Compound  System  Theory  Remark  Segregation energy relative to a substitutional site in bulk NiAl (negative = favorable segregation) [eV]
S substituting for Al at the Σ5 (310)[001] symmetric tilt grain boundary in NiAl with the CsCl structure  substituting on the most open Al site, one solute atom per 0.78 nm²  r²SCAN  not checked against measurements  -0.83